We ran r2SCAN meta-GGA on rhombohedral TlSbSe2 in R-3m and found that its net spin moment is 0.00 μB/atom.

We ran r2SCAN meta-GGA on rhombohedral KAsF6 in R-3 and found that its net spin moment is 0.00 μB/atom.

When orthorhombic BeLiF3 in P2_12_12_1 is calculated with DFT (PBE), the net spin moment is 0.00 μB/atom.

Experiment gives AlFe3 (Fm-3m) a saturation moment per atom of 1.3 μB. When hexagonal AlFe3 in P6_3/mmc is calculated with DFT (PBE), the net spin moment is 1.65 μB/atom.

We ran r2SCAN meta-GGA on rhombohedral InRh3Ba2 in R-3m and found that its net spin moment is 0.00 μB/atom.

When monoclinic NiFe3As4 in P2_1/m is calculated with r2SCAN meta-GGA, the net spin moment is 0.53 μB/atom.

We ran r2SCAN meta-GGA on rhombohedral CoZnSr3O6 in R-3c (remark: the magnetic order is undecided) and found that its net spin moment is 0.09 μB/atom.

We ran DFT (PBE) on hexagonal YHS in P6_3/mmc and found that its net spin moment is 0.00 μB/atom.

When Zn2BeN2 in P63/mmc is calculated with HSE06 hybrid DFT, the net spin moment is 0.00 μB/atom.

When Be2Sb2O7 in P-1 is calculated with r2SCAN meta-GGA, the net spin moment is 0.00 μB/atom.

We ran r2SCAN+U+rVV10 on monoclinic NaMn2O4H in P2_1/m and found that its net spin moment is 0.00 μB/atom.

We ran r2SCAN meta-GGA on scheelite-type VScO4 in I4_1/a and found that its net spin moment is 0.00 μB/atom.